Computed values

At the MACE-MPA-0 (machine-learned potential) level, Pt at the Ni position in Mn2IrCo2NiGa2 (P-4m2, no. 115) (1 out of 4) shows a substitution energy of -0.4 eV.

According to r2SCAN+D3(BJ)-ATM, HfGaAl (P4/nmm, no. 129) has a volume of 17 Å³ per atom.